{"formula": "HfVSn2S8", "sg": "P3m1, No. 156", "case": "spin-polarized, FM", "xc": "HSE06+D3(BJ)", "energy of formation [eV per atom]": -1.02}
{"formula": "ZnSnBi2", "sg": "P4/mmm, No. 123", "xc": "GGA-PBEsol", "remark": "doubtful: it relaxed to a cell whose proportions differ from the given one's by over 8%", "energy of formation [eV per atom]": 0.14}
{"formula": "TaWCo4Al2", "sg": "P4/mmm, No. 123", "xc": "HSE", "remark": "doubtful: it includes the strain energy of another functional's geometry", "energy of formation [eV per atom]": -0.42}
{"formula": "CrVZrN3", "sg": "P3m1, No. 156", "xc": "WC", "remark": "doubtful: it includes the strain energy of another functional's geometry", "energy of formation [eV per atom]": -1.18}